{"formula": "TiWO4(100) surface", "sg": "I-4m2", "case": "film 7.7 angstroms in thickness", "xc": "DFT-PBEsol", "remark": "doubtful", "DOS near E_F (about ±0.2 eV) [states/eV per atom]": 0.129}
{"formula": "FeNaAs", "case": "(100) film, around 14 Å in thickness, indices relative to the ordered structure's axes", "xc": "DFT-PBE", "remark": "doubtful", "DOS near E_F (about ±0.2 eV) [states/eV per atom]": 0.859}
{"formula": "delta′-NbN", "sg": "P63/mmc", "case": "(10-10) surface, 5.1 Å film", "xc": "DFT-PBE", "DOS near E_F (about ±0.2 eV) [states/eV per atom]": 0.752}
{"formula": "ZrHfN2(11-20) surface", "sg": "P-6m2", "case": "film 4.7 angstroms in thickness", "xc": "DFT-PBE", "DOS near E_F (about ±0.2 eV) [states/eV per atom]": 0.637}
{"formula": "Pd2SrAs2(100) surface", "sg": "I4/mmm", "case": "film 6.5 angstroms in thickness", "xc": "DFT-PBEsol", "DOS near E_F (about ±0.2 eV) [states/eV per atom]": 0.459}
{"formula": "WMo2N3", "sg": "P-6m2", "case": "(11-20) surface, 4.3 Å film", "xc": "DFT-PBEsol", "DOS near E_F (about ±0.2 eV) [states/eV per atom]": 0.647}
{"formula": "PtRh(10-10) surface", "sg": "R-3m", "case": "film 3.9 angstroms in thickness", "xc": "DFT-PBEsol", "DOS near E_F (about ±0.2 eV) [states/eV per atom]": 1.930}
{"formula": "CuIr", "sg": "R-3m", "xc": "vdW-DF-cx", "DOS near E_F (about ±0.2 eV) [states/eV per atom]": 1.159, "mean magnitude of the group velocity on the Fermi surface [10⁵ m/s]": 3.745}